{"formula": "amorphous SiO₂ with a surface OH density of 4.1 nm⁻²", "case": "surface O atom (bonded to Si, and to Si of the adsorbate; 0.7 Å below the adsorbate-free surface's top heavy atom; one of 3 alike) beside the adsorbed product of the step O-H* + (O)2Si(SiCl3)Cl* → (O)3Si(SiCl3)* + HCl (earlier: Si2Cl6 binds at O-H and loses Cl as HCl, then the grafted group loses Cl as HCl to another O-H; SiCl3 = trichlorosilyl), coverage 0.69 × 10¹⁴ cm⁻²", "xc": "r2SCAN on r2SCAN+rVV10 geometries", "remark": "one small patch, and a learned potential made the glass; the surface is metastable, as it has a lower form; the product may have lower forms", "atoms-in-molecules (AIM) charge on O in the ground state [e]": -1.61, "final-state Bader charge of O, including the core-hole charge [e]": -0.91, "spread of initial-state O 1s binding-energy shifts over like sites (maximum minus minimum) [eV]": 0.46}